DFT results

DFT-r2SCAN predicts that Co6WNb (space group P-6m2) (no spin) (remark: doubtful: it includes the strain energy of another functional's geometry) has an energy relative to the ferromagnetic start of 50.35 meV per Co atom.
DFT-PBE gives ZnCo (space group P6/mmm) (no spin) an energy relative to the ferromagnetic start of 172.0 meV per Co atom.
TPSS predicts that PtCo (space group P6_3/mmc) (spins alternating (0001) planes) (remark: doubtful: it includes the strain energy of another functional's geometry) has an energy relative to the ferromagnetic start of 119.3 meV per Co atom.
PBEsol+U predicts that Cs3CoBr5 (space group I4/mcm) (no spin) (remark: doubtful: it includes the strain energy of another functional's geometry) has an energy relative to the ferromagnetic start of 2931 meV per Co atom.
DFT-PBE predicts that Co3Pt3Al2 (space group Fmmm) (no spin) (remark: doubtful: it includes the strain energy of another functional's geometry) has an energy relative to the ferromagnetic start of 105.0 meV per Co atom.
DFT (LDA) predicts that PdCo5 (space group Cm) (no spin) (remark: doubtful: it includes the strain energy of another functional's geometry) has an energy relative to the ferromagnetic start of 159.7 meV per Co atom.
RPBE gives PdCo3B2 (space group Fmm2) (no spin) (remark: doubtful: it includes the strain energy of another functional's geometry) an energy relative to the ferromagnetic start of 72.14 meV per Co atom.
DFT-PBE gives Co3Pd (space group C2/m) (no spin) (remark: doubtful: it includes the strain energy of another functional's geometry) an energy relative to the ferromagnetic start of 373.3 meV per Co atom.
DFT-PBEsol gives TaNbCo4 (space group P-6m2) (no spin) (remark: doubtful: it includes the strain energy of another functional's geometry) an energy relative to the ferromagnetic start of -0.34 meV per Co atom.
DFT-r2SCAN predicts that Ag2AuCo (space group Pmm2) (no spin) (remark: doubtful: it includes the strain energy of another functional's geometry) has an energy relative to the ferromagnetic start of 810.9 meV per Co atom.
DFT-PBE gives CoLiF4 (space group P2_1/c) (no spin) (remark: doubtful) an energy relative to the ferromagnetic start of -25.77 meV per Co atom.
DFT-r2SCAN predicts that Co3Ag3Sn2 (space group R3m) (no spin) (remark: doubtful: it includes the strain energy of another functional's geometry) has an energy relative to the ferromagnetic start of 397.7 meV per Co atom.
DFT-PBE gives Co8NbTa3 (space group R3m) (spins alternating (11-20) planes) (remark: doubtful: it includes the strain energy of another functional's geometry) an energy relative to the ferromagnetic start of 2.78 meV per Co atom.
LAK gives AgCo3 (space group I4/mmm) (no spin) (remark: doubtful: it includes the strain energy of another functional's geometry) an energy relative to the ferromagnetic start of 1003 meV per Co atom.
DFT-r2SCAN predicts that tetragonal CoBa2Si2O7 (spins alternating (100) planes) (remark: doubtful: it includes the strain energy of another functional's geometry) has an energy relative to the ferromagnetic start of -5.58 meV per Co atom.
DFT-PBEsol gives L10 PdCo (spins alternating (100) planes) (remark: doubtful: it includes the strain energy of another functional's geometry) an energy relative to the ferromagnetic start of 162.3 meV per Co atom.